DFT (r2SCAN) gives Sr₃Y₂PuN₆ (space group C2/m) a Pu-projected spin moment magnitude from a calculation with spin-orbit coupling of 2.22 μ_B and a net spin magnetic moment including spin–orbit interaction of 1.89 μB per formula unit.

DFT (r2SCAN) gives Ru₂Sn₃ (space group Pcca) a ⟨q_Bader⟩(Ru) of -0.64 e and a ⟨q_Bader⟩(Sn) of 0.42 e.